DFT results

[PBEsol at r2SCAN's lattice] 4H-silicon carbide in P6₃mc, Sc–Si defect pair (Sc_Si–Si_C), 4H polytype, charge +3, Cs symmetry: average Si–C bond length over 3 bonds to the defect Si = 1.861 Å